At the r2SCAN on PBEsol geometries level, randomly placed Co vacancies in CoSi (P213) (12.0 per 100 lattice sites, or 24% of the Co sites) shows an approximate percentage of the projected density of states at EF on Co atoms of 89 % and an approximate percentage of the projected density of states at EF on Si atoms of 11 %. At the r2SCAN on PBEsol geometries level, a random distribution of tungsten vacancies in tungsten silicide (I4/mmm) (c = 12.2/100 per lattice site, or 37% relative to W sites only) (remark: many defects may have changed form on relaxing; a cell changed shape, which a film might not allow) shows an approximate percentage of the projected density of states at EF on W atoms of 60 % and an approximate percentage of the projected density of states at EF on Si atoms of 40 %.